Computed values

| Formula | Functional | Remark | Activation barrier relative to the adsorbed reactant [eV] |
|---|---|---|---|
| loss of one H atom from adsorbed CH$_2$C(CH)CH$_2$ to the Ru(0001) surface, leaving CH$_2$C(C)CH$_2$* and H* | rev-vdW-DF2 | this method missed its lab check | 0.27 |
| dissociation of HCO* into CH* and O* on Si-terminated hexagonal MoSi$_2$(10-11) | rev-vdW-DF2 | this method missed its lab check | 0.44 |